Simulation summary

Q: What does DFT (PBEsol) give for ordered Mg₀.₅Zn₀.₅O (R3m) (-1% biaxial strain in the (0001) plane)?
A: The lattice parameter a is 3.202 Å, the c-axis length is 15.83 Å, the crystallographic density Dx is 4.314 g/cm^3, the average distance from each atom to its closest neighbor is 1.962 Å, the shortest Mg–neighbor distance in the first coordination shell is 1.954 Å and the longest Mg bond length in the first coordination shell is 1.972 Å.

Q: What does r2SCAN+rVV10 give for WF₃ (tungsten trifluoride) (C2/m) (+1.6% biaxial strain in the (001) plane)?
A: The lattice parameter a is 4.610 Å, the b-axis length is 7.980 Å, the c-axis length is 5.376 Å, the crystallographic density Dx is 8.441 g/cm^3, the average distance from each atom to its closest neighbor is 2.061 Å and the shortest W–neighbor distance in the first coordination shell is 2.059 Å.

Task: estimate the DFT (r2SCAN) result for PtBiTe (Pmn2₁).
Answer: lattice parameter a 4.251 Å, b-axis length 5.563 Å, c-axis length 6.705 Å, crystallographic density Dx 11.14 g/cm^3, average distance from each atom to its closest neighbor 2.745 Å and shortest Pt–neighbor distance in the first coordination shell 2.722 Å
Experiment gives PtBiTe (maslovite, Pa-3) a density of 11.81 g/cm³ (calculated from X-ray cell).

Task: estimate the DFT (PBEsol) result for ordered Hg₀.₅Zn₀.₅Se₀.₅Te₀.₅ (P3m1).
Answer: lattice parameter a 4.285 Å, c-axis length 21.31 Å, crystallographic density Dx 6.947 g/cm^3 and average distance from each atom to its closest neighbor 2.579 Å

Task: estimate the r2SCAN+D3(BJ) result for rhombohedral molybdenum disulphide (+3% uniaxial strain along [0001]).
Answer: lattice parameter a 3.168 Å, c-axis length 18.95 Å, crystallographic density Dx 4.841 g/cm^3, average distance from each atom to its closest neighbor 2.402 Å, shortest Mo–neighbor distance in the first coordination shell 2.401 Å and longest Mo bond length in the first coordination shell 2.402 Å
Measurements on unstrained MoS2 (3R, R3m) find a density of 5.0098 g/cm³ (single crystal). Measurements on unstrained MoS2 (rhombohedral, R3m) find a = 3.16, c = 18.45 Å.

Task: estimate the DFT (r2SCAN) result for RbLiMgTe₂ (I4̄m2).
Answer: lattice parameter a 4.590 Å, c-axis length 15.33 Å, crystallographic density Dx 3.824 g/cm^3 and average distance from each atom to its closest neighbor 3.033 Å

Q: What does r2SCAN+D3(BJ) give for TiMoS₂Te₂ (P3m1)?
A: The lattice parameter a is 3.438 Å, the c-axis length is 13.06 Å, the crystallographic density Dx is 5.752 g/cm^3, the average distance from each atom to its closest neighbor is 2.527 Å, the shortest Mo–neighbor distance in the first coordination shell is 2.447 Å and the longest Mo bond length in the first coordination shell is 2.720 Å.

Task: estimate the DFT (r2SCAN) result for MgAg₆Al (P6̄m2).
Answer: lattice parameter a 5.760 Å, c-axis length 4.727 Å, crystallographic density Dx 8.540 g/cm^3 and average distance from each atom to its closest neighbor 2.865 Å